Calculated properties

| formula | case | functional | remark | Mayer bond order (MBO) of the newly formed Ru–O bond in the product |
|---|---|---|---|---|
| gas-phase reaction Ru(C6H6) + Si(OH)4 → RuH(OSi(OH)3)(C6H6) | second reactant: a molecular model of a silanol, in a model with no Si-H; surface modeled: silica | ωB97X-D3(BJ) | the new group bends back onto the metal, which a surface may not allow | 0.50 |